First-principles data

low-density a-InGaZnO4 model with ρ = 5.53 g·cm⁻³, In atom (neighbours O at 2.04, 2.07, 2.13 and 2.14 Å; nearest metal Ga at 3.05 Å; 2.18 Å from the defect) at an O vacancy (charge +2; the missing O was bonded to 1 In, 1 Ga and 1 Zn; nearest metals Ga at 1.8 Å, Zn at 1.8 Å, In at 2.2 Å, Zn at 2.8 Å and Zn at 3.3 Å)
functional: LAK ΔSCF on r²SCAN geometries
remark: not checked against measurements; a learned potential made the glass; without the cell's charged background, about 0.2 eV higher per unit of positive charge
In 3d chemical shift in binding energy, referenced to the average of all In sites in the defect-free film: 0.71 eV